Si (Fd-3m, no. 227), Fe substituting for Si at an undissociated screw dislocation, Burgers vector 1/2⟨110⟩, line along ⟨110⟩, core structure: glide set, reconstructed with a double period, one defect per 15.4 Å of line | DFT (r2SCAN) (remark: not checked against measurements) | +1/0 charge-state transition energy in the bulk crystal, away from the dislocation, referenced to the bulk valence band edge 0.07 eV | 0/-1 charge-state transition energy in the bulk crystal, away from the dislocation, referenced to the bulk valence band edge 0.34 eV